diamond cubic elemental silicon, Zr interstitial defect, charge 0, spin 1, about C3v symmetry, nucleus: Si with 4 Si at 2.34 to 2.47 Å and 1 Zr at 2.78 Å, 2.78 Å from the atom with the most spin, mean of 3 alike by DD-PBE0 on HSE06 geometries (remark: the ground state is unsure; not fully relaxed; the isotropic part lacks core polarization) -> isotropic part of the ²⁹Si hyperfine tensor -1.27 MHz, ²⁹Si dipolar hyperfine coupling T (A∥ = a_iso + 2T) -5.64 MHz
4H-SiC (P63mc), interstitial Fe, 4H polytype, charge 0, spin 1, about C3v symmetry, nucleus: Si with 4 C at 1.87 to 1.94 Å and 1 Fe at 2.33 Å, 2.33 Å from the atom with the most spin, mean of 3 alike by DD-PBE0 on HSE06 geometries (remark: the isotropic part lacks core polarization) -> isotropic part of the ²⁹Si hyperfine tensor -0.22 MHz, ²⁹Si dipolar hyperfine coupling T (A∥ = a_iso + 2T) -1.52 MHz